Calculated properties

Bi2FeTb6 (P-62m) was studied in r2SCAN+rVV10, where its density equals 9.45 g/cm³, its energy above competing phases equals 17 meV/atom and its states at Fermi level equals 0.59 per eV per atom. YNiSi (Pnma) (compare: structure) was studied in DFT-PBEsol, where its volume in PBEsol equals 16.52 Å³ per atom and its formation energy in PBEsol equals -0.877 eV per atom. Within DFT-r2SCAN, AgCu4Zr (F-43m) is found to have a volume of 13.9 Å³/atom. Ge2MnNaO6 (C2/c) was studied in r2SCAN+U, where its bulk modulus equals 93 GPa. Within DFT-r2SCAN, Cr7IrN16 (Amm2) is found to have a volume of 8.4 Å³/atom. The (10-12) surface of NZr3 (P63/mmc) was studied in DFT-r2SCAN, where its surface energy equals 1.86 J/m2. The (102) surface of CdMg2S4Zn (I-42m) was studied in DFT-r2SCAN (remark: on (102), next to Cd and S), where its barrier to splitting adsorbed H2 in r2SCAN equals 1.18 eV, its barrier to splitting gaseous H2 in r2SCAN equals 1.034 eV, its energy of H2's fragments side by side in r2SCAN equals 0.79 eV and its transition-state energy for splitting H2 in r2SCAN equals 1.03 eV. Within DFT-r2SCAN, the (10-1) surface of FeIrO6Sr2 (P-1) is found to have a work function of 4.88 eV. Within r2SCAN+rVV10, MgCd3Te4 (P-43m) is found to have an elongation of the equilibrium shape of 1, a flatness of the equilibrium shape of 1, a mean surface energy of the equilibrium shape of 0.40 J/m², a formation energy of a 5 nm particle of -0.531 eV per atom and a sphericity of the equilibrium shape of 0.928. CdPt2Sr2 (Immm) was studied in DFT-r2SCAN, where its bulk modulus equals 69 GPa. Ca2In2O5 (Ima2) was studied in DFT-r2SCAN, where its net moment equals 0.00 μB/atom. ε-Ag2V4O11 (C2/m) was studied in derived from HSE06, and from the study of doping limits (r2SCAN, against HSE06's band edges), where its span between the two doping limits equals 1.37 eV.